DFT results

compound, case, functional, remark, result
bare molybdenum(110), "reaction Hf(NMe2)4 → Hf(NMe2)3* + NMe2* (Hf(NMe2)4 = tetrakis(dimethylamido)hafnium) at a full inhibitor layer of acetylacetone (enol) (bound by Hacac → C5H7O2* + ½ H2; 3.3 per nm²), cell footprint 1.54 nm², gas pressure set to 10 Pa", transition-state theory on r2SCAN+rVV10, "not checked against measurements; from a constrained structure, not a true saddle; the final products' energy is unknown; the inhibitors move aside, over an unknown barrier; with estimated vibrations", "log10 of the net rate per site in s⁻¹, ignoring competing reactions (150 °C) -53.8; log10 of the net rate per site in s⁻¹, ignoring competing reactions (250 °C) -44.7; log10 of the net rate per site in s⁻¹, ignoring competing reactions (350 °C) -38.5"
a-SiO2 with a surface OH coverage of 4.1 per nm², "reaction O-H* + Hf(MeCp)2Me(OMe) → O-Hf(MeCp)2Me* + MeOH (Hf(MeCp)2Me(OMe) = methoxo(methyl)bis(methylcyclopentadienyl)hafnium) at a full inhibitor layer of (dimethylamino)trimethylsilane (bound by SiMe3(NMe2) + H* → SiC3H9* + C2H7N; 2.8 per nm²), cell footprint 1.45 nm², gas pressure set to 10 Pa", transition-state theory on r2SCAN+rVV10, not checked against measurements; a higher saddle may lie on the way; a spectator ligand has slipped on or left its metal; one patch of a glass that a learned potential made; the slab has a lower form; with estimated vibrations, "log10 of the net rate per site in s⁻¹, ignoring competing reactions (150 °C) -34.5; log10 of the net rate per site in s⁻¹, ignoring competing reactions (250 °C) -28.9; log10 of the net rate per site in s⁻¹, ignoring competing reactions (350 °C) -25.0"
bare tungsten(110), "reaction MoO2Cl2 → MoO2Cl* + Cl* at a full inhibitor layer of butylphosphonic acid (bound by BuPO3H2 → PC4H10O3* + ½ H2; 5.4 per nm²), less one molecule per cell,, cell footprint 1.48 nm², gas pressure set to 10 Pa", transition-state theory on optB88-vdW//r2SCAN+rVV10, "not checked against measurements; from a constrained structure, not a true saddle; other bonds change too; the adsorbed precursor is ionized, so this holds only at about one per cell; the inhibitors move aside, over an unknown barrier; the reference layer relaxed to a lower form; the top may be a constrained point on the way into the layer; with estimated vibrations", "log10 of the net rate per site in s⁻¹, ignoring competing reactions (250 °C) 2.7; log10 of the net rate per site in s⁻¹, ignoring competing reactions (400 °C) 2.2; log10 of the net rate per site in s⁻¹, ignoring competing reactions (550 °C) -0.5"
bare TiN(100), "reaction Ru(PhEt)(Et-chd) → Ru(PhEt)* + Et-chd* (Ru(PhEt)(Et-chd) = (1-ethyl-1,4-cyclohexadiene)(ethylbenzene)ruthenium) at a full inhibitor layer of 3-hexyne (bound by hexyne → C6H9* + ½ H2; 2.8 per nm²), less one molecule per cell,, 1.78 nm² cell, gas at 10 Pa", transition-state theory on optB88-vdW//r2SCAN+rVV10, "not checked against measurements; a by-product's leaving isn't counted; a spectator ligand has slipped on or left its metal; from a constrained structure, not a true saddle; with estimated vibrations", "log10 of the net rate per site in s⁻¹, ignoring competing reactions (150 °C) -13.3; log10 of the net rate per site in s⁻¹, ignoring competing reactions (250 °C) -11.0; log10 of the net rate per site in s⁻¹, ignoring competing reactions (350 °C) -9.5"
bare ruthenium(0001), "reaction Ru(EtCp)2 → C14H17Ru* + H* (by C-H scission; Ru(EtCp)2 = bis(ethylcyclopentadienyl)ruthenium) at a full inhibitor layer of diethyl disulfide (bound by Et2S2 → 2 C2H5S*; 2.5 per nm²), cell footprint 1.57 nm², gas pressure set to 10 Pa", transition-state theory on rev-vdW-DF2//r2SCAN+rVV10, "not checked against measurements; an unconfirmed saddle; assumes that the H is carried off; the inhibitors move aside, over an unknown barrier; with estimated vibrations", "log10 of the net rate per site in s⁻¹, ignoring competing reactions (150 °C) -4.0; log10 of the net rate per site in s⁻¹, ignoring competing reactions (250 °C) -3.5; log10 of the net rate per site in s⁻¹, ignoring competing reactions (350 °C) -3.2"
a-Ta2O5 with a surface OH coverage of 4.7 per nm², "reaction O-H* + Ru(EtCp)(dmpd) → O-Ru(dmpd)* + EtCpH (Ru(EtCp)(dmpd) = (2,4-dimethylpentadienyl)(ethylcyclopentadienyl)ruthenium), cell footprint 1.27 nm², gas pressure set to 10 Pa", transition-state theory on HSE06-D3(BJ)//r2SCAN+rVV10, "r2SCAN+rVV10 missed its lab check on sticking probabilities; one patch of a glass that a learned potential made; the product can fall back, so it assumes a further step that takes 1 s; the saddle may be that of another motion; the slab has a lower form; with estimated vibrations", "log10 of the net rate per site in s⁻¹, ignoring competing reactions (150 °C) -9.6; log10 of the net rate per site in s⁻¹, ignoring competing reactions (250 °C) -7.7; log10 of the net rate per site in s⁻¹, ignoring competing reactions (350 °C) -8.2; log10 of the net rate per site in s⁻¹, ignoring competing reactions (450 °C) -8.0"
β-Si3N4(0001) with 6.0 OH/nm² and 6.0 NH/nm², "reaction O-H* + Mo(MeCp)(CO)2(NO) → O-Mo(CO)2(NO)* + MeCpH (Mo(MeCp)(CO)2(NO) = dicarbonyl(methylcyclopentadienyl)(nitrosyl)molybdenum), cell footprint 1.50 nm², gas pressure set to 10 Pa", transition-state theory on rev-vdW-DF2//r2SCAN+rVV10, this method missed its lab check on sticking probabilities; a higher saddle may lie on the way; an unconfirmed saddle; the slab has a lower form, "log10 of the net rate per site in s⁻¹, ignoring competing reactions (150 °C) -12.2; log10 of the net rate per site in s⁻¹, ignoring competing reactions (250 °C) -10.3; log10 of the net rate per site in s⁻¹, ignoring competing reactions (350 °C) -8.9; log10 of the net rate per site in s⁻¹, ignoring competing reactions (450 °C) -7.9"
a-TiO2 with a surface OH coverage of 4.1 per nm², "reaction C5H7O2* + H2 → Hacac + H* at a full inhibitor layer of acetylacetone (enol) (bound by Hacac + OH* → C5H7O2* + H2O; 2.0 per nm²), cell footprint 1.46 nm², gas pressure set to 10 Pa", transition-state theory on HSE06-D3(BJ)//r2SCAN+rVV10, r2SCAN+rVV10 missed its lab check on layers' densities and losses; one patch of a glass that a learned potential made; the loss may only thin the layer, "log10 of the net rate per site in s⁻¹, ignoring competing reactions (150 °C) -17.3; log10 of the net rate per site in s⁻¹, ignoring competing reactions (250 °C) -12.5; log10 of the net rate per site in s⁻¹, ignoring competing reactions (350 °C) -9.4; log10 of the net rate per site in s⁻¹, ignoring competing reactions (450 °C) -7.4"
amorphous HfO2 with 6.7 OH per nm², "reaction [C2H5O]* + MoCl5 → Cl* + [C2H5O]MoCl4 at a full inhibitor layer of ethanol (bound by EtOH + OH* → C2H5O* + H2O; 5.9 per nm²), less one molecule per cell,, 1.19 nm² cell, gas at 10 Pa", transition-state theory on HSE06-D3(BJ)//r2SCAN+rVV10, "not checked against measurements; a structure isn't fully relaxed; from a constrained structure, not a true saddle; in the adsorbed product the ligand only bridges to the surface; its electronic state is in doubt; one patch of a glass that a learned potential made; the separated products may be too high; the top may be a constrained point on the way into the layer; with estimated vibrations", "log10 of the net rate per site in s⁻¹, ignoring competing reactions (250 °C) -0.1; log10 of the net rate per site in s⁻¹, ignoring competing reactions (400 °C) -0.6; log10 of the net rate per site in s⁻¹, ignoring competing reactions (550 °C) -0.8"
a-Al2O3 with a surface OH coverage of 7.2 per nm², "reaction CH3S* + H* → MeSH at a full inhibitor layer of methanethiol (bound by MeSH + OH* → CH3S* + H2O; 4.5 per nm²), lateral cell area: 1.11 nm²", transition-state theory on optB88-vdW//r2SCAN+rVV10, r2SCAN+rVV10 missed its lab check on layers' densities and losses; an unconfirmed saddle; one patch of a glass that a learned potential made; the slab has a lower form; with estimated vibrations, "log10 of the net rate per site in s⁻¹, ignoring competing reactions (150 °C) -4.4; log10 of the net rate per site in s⁻¹, ignoring competing reactions (250 °C) -0.3; log10 of the net rate per site in s⁻¹, ignoring competing reactions (350 °C) 2.4; log10 of the net rate per site in s⁻¹, ignoring competing reactions (450 °C) 4.4"
"model native oxide of Cu: Cu2O(100), bridging OH coverage 5.6 per nm²", "reaction Ru(tmm)(CO)3 → Ru(tmm)(CO)2* + CO (Ru(tmm)(CO)3 = tricarbonyl(trimethylenemethane)ruthenium) at a full inhibitor layer of bis(dimethylamino)dimethylsilane (bound by SiMe2(NMe2)2 + H* → SiC4H12N* + C2H7N; 1.4 per nm²), less one molecule per cell,, cell footprint 1.43 nm², gas pressure set to 10 Pa", transition-state theory on r2SCAN+rVV10, not checked against measurements; an unconfirmed saddle; with estimated vibrations, "log10 of the net rate per site in s⁻¹, ignoring competing reactions (150 °C) -6.9; log10 of the net rate per site in s⁻¹, ignoring competing reactions (250 °C) -5.7; log10 of the net rate per site in s⁻¹, ignoring competing reactions (350 °C) -4.9"
bare copper(111), "reaction Hf(NMe2)4 → Hf(NMe2)3* + NMe2* (Hf(NMe2)4 = tetrakis(dimethylamido)hafnium) at a full inhibitor layer of butanethiol (bound by BuSH → C4H9S* + ½ H2; 6.1 per nm²), less one molecule per cell,, cell footprint 1.48 nm², gas pressure set to 10 Pa", transition-state theory on rev-vdW-DF2//r2SCAN+rVV10, "not checked against measurements; a surface atom is drawn up, over an unknown barrier; from a constrained structure, not a true saddle; its electronic state is in doubt; the final products' energy is unknown; with estimated vibrations", "log10 of the net rate per site in s⁻¹, ignoring competing reactions (150 °C) -50.0; log10 of the net rate per site in s⁻¹, ignoring competing reactions (250 °C) -41.5; log10 of the net rate per site in s⁻¹, ignoring competing reactions (350 °C) -35.6"